1. splitting of RuH2(PF3)2* into co-products RuH2(PF3)* and PF3* on the (0001) face of ruthenium: rev-vdW-DF2 (remark: this method puts whole depositions too far uphill; a ligand is bound by another atom than usual) reaction energy (each species adsorbed separately) -0.01 eV
2. methylated amorphous SiO2 (a model of SiOCH), with 2.8 Si-CH3 and 1.4 OH per nm², carrying the product of O-H* + Ru(dmbd)(CO)3 → O-Ru(CO)3(dmbd·H)*, reaction Ru(CO)3(dmbd·H)* + H2 → RuH(CO)3* + dmbd·H2, 1.45 nm² cell: ωB97M-V//r²SCAN+rVV10 (remark: not checked against measurements; one patch of a glass that a learned potential made; the slab may have a lower form) reaction energy (from the separated reactants to the adsorbed products) -0.01 eV, reaction energy (from the separated reactants to the separated products) 0.86 eV, desorption energy of the gaseous product 0.87 eV